a single Ag adatom on Rh(111) under 3% of biaxial compression / transition-state theory on RPBE with PBEsol's prefactor (remark: not checked against measurements; only a scale, as the barrier is under 3 kT) / single-path hopping rate in the most favorable direction at 25 °C: 1.3e+11 s⁻¹ / single-path hopping rate in the most favorable direction at 100 °C: 2.1e+11 s⁻¹ / single-path hopping rate in the most favorable direction at 250 °C: 3.4e+11 s⁻¹ / single-path hopping rate in the most favorable direction at 400 °C: 4.6e+11 s⁻¹
a single Ru adatom on Cu(111) with a quarter monolayer of Cl / transition-state theory on RPBE (remark: not checked against measurements; the search for paths was incomplete; the adatom is metastable, as it's lower once it enters or rearranges the surface; the added element's arrangement is assumed; the prefactor is assumed, and may be tenfold off) / single-path hopping rate in the most favorable direction at 25 °C: 820000 s⁻¹ / single-path hopping rate in the most favorable direction at 100 °C: 2.5e+07 s⁻¹ / single-path hopping rate in the most favorable direction at 250 °C: 1.3e+09 s⁻¹ / single-path hopping rate in the most favorable direction at 400 °C: 1.3e+10 s⁻¹
a single Si adatom on Ag(110) / transition-state theory on r2SCAN+rVV10 (remark: this method missed its lab check on barriers) / single-path hopping rate in the most favorable direction at 25 °C: 3.4e+07 s⁻¹ / single-path hopping rate in the most favorable direction at 100 °C: 3.5e+08 s⁻¹ / single-path hopping rate in the most favorable direction at 250 °C: 4.9e+09 s⁻¹ / single-path hopping rate in the most favorable direction at 400 °C: 2.1e+10 s⁻¹
C_1 on Pd(100) / transition-state theory on r2SCAN+rVV10 with PBEsol's prefactor (remark: this method missed its lab check on barriers; the saddle lies beneath the surface; the slab's magnetism may be an artefact) / single-path hopping rate in the most favorable direction at 25 °C: 5.8e-07 s⁻¹ / single-path hopping rate in the most favorable direction at 100 °C: 0.0042 s⁻¹ / single-path hopping rate in the most favorable direction at 250 °C: 100 s⁻¹ / single-path hopping rate in the most favorable direction at 400 °C: 28000 s⁻¹
single Si adatom on monolayer WS2 / transition-state theory on PBEsol with r2SCAN+rVV10's prefactor (remark: the same calculation in r2SCAN+rVV10 missed its lab check on barriers; the search for paths was incomplete; a saddle lies slightly off the traced path; assumes that the spin changes freely along the path) / single-path hopping rate in the most favorable direction at 25 °C: 2.5e+08 s⁻¹ / single-path hopping rate in the most favorable direction at 100 °C: 1.3e+09 s⁻¹ / single-path hopping rate in the most favorable direction at 250 °C: 9.2e+09 s⁻¹ / single-path hopping rate in the most favorable direction at 400 °C: 2.7e+10 s⁻¹